Simulation summary

We ran MACE-MPA-0 (machine-learned potential) on La3FeAl2O9 (space group P4/mmm) (-1% biaxial strain in the (001) plane) and found that its volume is 11 Å³/atom. We ran PW91 on PbGe4 (space group I-4m2) (+3.6% biaxial strain in the (001) plane) and found that its volume is 29 Å³/atom.